1. monoclinic gallium(III) oxide, Ni at an interstitial site, charge +2, 2 unpaired electrons, no free-carrier scattering, 1e20 defects/cm³, 300 K, relaxation-time approximation: r2SCAN + T-matrix and Boltzmann transport (remark: this method missed its lab check on dopants that give free carriers; the defect's scattering is probably a little low; leaves out scattering by the defect's spin or reorientation) phonon frequency (below which 50% of the heat is carried) 1.9 THz, phonon mean free path (below which 50% of the heat is carried) 98 nm
2. hexagonal Ti$_2$AlN (titanium aluminum nitride) (P6$_3$/mmc, No. 194), V_Ti–B complex, B next to 4 Al and 5 Ti, one Al atom moved from its own site to a site of Ti: RPBE on rescaled r2SCAN geometries (remark: not checked against measurements) binding energy of interstitial B to the vacancy (positive if they attract, without zero-point energy) 0.20 eV, binding energy of interstitial B to the vacancy (positive if they attract, with zero-point energy from r2SCAN) 0.24 eV